{"formula": "TiN(111), with a full layer of O in the places of the next N, and H on one O in three", "case": "reaction O-H* + Hf(NMe2)4 → O-Hf(NMe2)3* + HNMe2 (Hf(NMe2)4 = tetrakis(dimethylamido)hafnium) at a full inhibitor layer of 3-hexyne (bound by hexyne + H* → C6H11*; 3.1 per nm²), less one molecule per cell,, 1.62 nm² cell, gas at 10 Pa", "xc": "transition-state theory on r2SCAN+rVV10", "remark": "not checked against measurements; from a constrained structure, not a true saddle; other bonds change too; with estimated vibrations", "decadic logarithm of the reverse reaction rate constant, k in s⁻¹, at 250 °C": 10.0}